First-principles data

## YCoB4 [No. 55]
r2SCAN meta-GGA results
shear modulus: 179 GPa
Young's modulus: 414 GPa

## silicon carbide [No. 173], start: r²SCAN, carriers: holes
G0W0@r2SCAN, with spin-orbit coupling where it matters, at 300 K results
density-of-states mass of the holes by G0W0: 1.47 mₑ

## ordered Mg0.75Cd0.25S [No. 215]
r2SCAN meta-GGA results
lattice thermal conductivity along a at 300 K by the Boltzmann equation in r2SCAN: 12.69 W/(m K)
lattice thermal conductivity along b at 300 K by the Boltzmann equation in r2SCAN: 12.69 W/(m K)
lattice thermal conductivity along c at 300 K by the Boltzmann equation in r2SCAN: 12.69 W/(m K)
free path beyond which half of the heat is carried at 300 K by the Boltzmann equation in r2SCAN: 87.6 nm
mean lattice thermal conductivity with one isotope of each element at 300 K by the Boltzmann equation in r2SCAN: 13.12 W/(m K)
share of the heat-carrying phonons' scattering that is by four-phonon collisions at 300 K by the Boltzmann equation in r2SCAN: 11.7 %

## CuAgSi [No. 194]
r2SCAN meta-GGA results
density: 7.51 g/cm³
cohesive energy: 3.55 eV/atom
states at Fermi level: 0.301 per eV per atom

## Be5Al6O14 [No. 1]
r2SCAN meta-GGA results
net magnetic moment: 0.00 μB per atom

## SrVF5 [No. 14]
r2SCAN+U results
remark: the magnetic order is undecided
largest atomic moment: 1.51 μB
magnetisation: 0.00 T
lead of parallel spins over the best other order: -1 meV per magnetic atom

## TiNbVO6 [Cm]
r2SCAN meta-GGA results
volume: 10.8 Å³ per atom

## Ta2Ru4CdSn [No. 141], temperature: 300
Boltzmann equation in PET-MAD, on a structure that the potential relaxed and DFT didn't results
mean width of the phonons, as a share of their frequency, at 300 K by the Boltzmann equation in a learned potential: 0.39 %
share of the heat-carrying phonons' scattering that is by four-phonon collisions at 300 K by the Boltzmann equation in a learned potential: 4.4 %
free path beyond which half of the heat is carried at 300 K by the Boltzmann equation in a learned potential: 33.9 nm